Simulation summary

| Crystal | Space group | Case | Method | Remark | Result |
|---|---|---|---|---|---|
| fully passivated Si(100)-2×1 with one OH on each dimer atom along one side of the row and one H on each along the other | - | band of the rock of CH3 bonded to Si (mixed with the antisymmetric Si-C stretch of CH3 bonded to Si; the 3rd highest in wavenumber of 3 such; 3 modes per cell) at the reacting site after the step O-H* + SiMe3(NMe2) → O-SiMe3* + HNMe2, 1.2 nm² cell | PBEsol | not checked against measurements; the product may have lower forms | surface-normal component of the infrared intensity per cell 0.1 km/mol |
| an isolated pair of neutral H and Ba atoms | - | lowest electronic state found, classical scattering by the repulsive part of the potential, by centre-of-mass energy | scalar-relativistic r2SCAN | not checked against measurements | diffusion cross-section Q⁽¹⁾ at E = 100 eV 1.40 Å²; diffusion cross-section Q⁽¹⁾ at E = 300 eV 0.628 Å²; diffusion cross-section Q⁽¹⁾ at E = 1000 eV 0.224 Å²; diffusion cross-section Q⁽¹⁾ at E = 3000 eV 0.0728 Å² |
| substitutional B at the Ti site 4.6 Å below the Si/Ti-terminated C54-TiSi₂(131) surface | - | axes a < b < c, B relaxes off the site | RPBE on rescaled rev-vdW-DF2 geometries | the same calculation in rev-vdW-DF2 missed its lab check on pure metals; metastable, as the impurity lies lower away from the site | substitution energy of B for Ti (B referenced to gas-phase BH₃ minus 3/2 H₂, Ti to solid Ti) 3.72 eV |
| loss of NH₂ from MoF₅(NH₂) to give MoF₅ in the gas phase | - | - | CCSD(T)//ωB97X-D3(BJ) | not checked against measurements; some of this molecule's thresholds have a large triples correction | bond dissociation energy at 0 K 2.28 eV |
| (0001)-oriented 4H-SiC with all top-layer Si atoms capped 1:1 by H | - | reacted CF2 (turned into CHF2 (with H from the slab, on Si)), coverage 1.02 per nm² | r2SCAN on r2SCAN+rVV10 geometries | other products may be lower | change in the vacuum energy level from the adsorbate-free to the adsorbate-covered surface 0.21 eV |
| YNi₄Si | No. 65 | (110) top surface, current along [001], single crystal with fully diffuse surfaces, with the a axis shorter than b | r2SCAN + a Boltzmann size-effect model | not checked against measurements; its bulk resistivity comes from a calculation that missed its lab check | electrical resistivity at T = 295 K for a square cross-section interconnect line with 5 nm width 34.5 uOhm cm; electrical resistivity at T = 295 K for a square cross-section interconnect line with 10 nm width 24.6 uOhm cm; electrical resistivity at T = 295 K for a square cross-section interconnect line with 20 nm width 19.6 uOhm cm |
| polar dissociation of an isolated SeO₂F₂ molecule by electron impact to isomerized SeO₂F⁺ and F⁻ | - | - | ωB97M-V//ωB97X-D3(BJ) | not checked against measurements | reaction threshold energy from thermochemistry at 0 K 10.67 eV |
| first transition state in the aqueous cleavage of the Si-O bond of SiF2-O in the ring SiF2O(SiH2O)2 (a cluster model of strained SiO2) by HF with H3O⁺ | - | 3 further explicit waters, etchant at 1 mol/L, its parts already together, associative path; at this point: Si-F forms and H transfer | B3LYP-D4/C-PCM | - | Si(central)–O(leaving) bond length 1.643 angstrom; magnitude of the imaginary vibrational frequency 212 cm-1; forming Si–F bond distance 2.243 angstrom; angle between the forming bond and the leaving-group bond 80 deg |
| CoSi2 | Fm-3m | fluorite-type structure, in biaxial tension in (100), equal strains in the plane, free along its normal | r²SCAN | past the first instability in r2SCAN | average biaxial true stress at 14% equibiaxial strain 27.2 GPa; average biaxial true stress at 16% equibiaxial strain 29.1 GPa; average biaxial true stress at 18% equibiaxial strain 30.6 GPa; average biaxial true stress at 20% equibiaxial strain 31.5 GPa; average biaxial true stress at 22% equibiaxial strain 32.1 GPa; average biaxial true stress at 24% equibiaxial strain 32.4 GPa |
| Ag₂BiO₃ | No. 52 | r2SCAN structure, axes a < b < c | LAK | its Fermi surface is small, so slight doping could change this greatly | G/A (ballistic) across (111) 0.0413 ×10¹⁵ S/m² |
| corundum (Al₂O₃) | - | Pt_Al, charge +1, no free-carrier scattering, 1e20 defects/cm³, averaged over directions | r2SCAN + T-matrix and Boltzmann transport | this method missed its lab check on dopants that give free carriers; the defect's scattering is probably a little low | lattice thermal conductivity at 300 K with defect scattering from force-constant changes only 36.3 W/mK |
| amorphous Ga-Zn oxide (Ga:Zn = 1:2) | - | O atom (bonded to 1 Ga and 3 Zn; 2.92 Å from the defect) at interstitial H (charge -1; as a hydroxyl; nearest metals Zn at 2.3 Å, Zn at 2.4 Å, Ga at 2.6 Å, Ga at 2.6 Å and Ga at 2.9 Å) | r²SCAN | such values missed their lab check; a learned potential made the glass; metals trap two of the electrons, and in HSE06 such forms are almost never as stable as charge +1 | ¹⁷O C_Q -2.81 MHz; quadrupolar asymmetry 0.37 |